DFT results

According to r2SCAN+rVV10, wurtzite AlN with In on 8.33% of the cation sites and Gd on 8.33% of the cation sites (stress-free, one quasi-random Al40In4Gd4N48 cell, lowest unconstrained path found for polarization reversal in 48 formula units) (remark: 4f levels left out) has a volume per cation at the transition state of 23.08 Å3, a c/a ratio at the transition state of 1.612 and a calculated VBM–CBM gap (at the transition state) of 3.21 eV.

According to r2SCAN+rVV10, wurtzite ZnS with 25% Mg on the cation sublattice (no applied stress, one SQS realization with cell contents Zn36Mg12S48) has a volume per cation of 40.26 Å3, an axial ratio of 1.634 and a mean wurtzite internal parameter u of 0.3753.